1. Cd2Al6Te11 in C2, No. 5: derived from HSE06, and from the study of doping limits (r2SCAN+rVV10, against HSE06's band edges) energy difference between the n-type and p-type doping limits 0.79 eV
2. SrMgSi in Pnma, No. 62: derived from HSE06, and from the study of doping limits (r2SCAN, against HSE06's band edges) energy difference between the n-type and p-type doping limits 1.59 eV